| Compound | Symmetry | Case | Functional | Calculated lowest direct band-gap energy E_dir [eV] |
|---|---|---|---|---|
| marcasite-type FeSe2 | Pnnm | +1.2% biaxial strain in the (100) plane | HSE06 hybrid DFT | 2.130 |
| ordered Si₀.₅Ge₀.₂₅Sn₀.₂₅ | P4̄m2 | (001) in-plane biaxial strain of -1.5% | revPBE | 0.344 |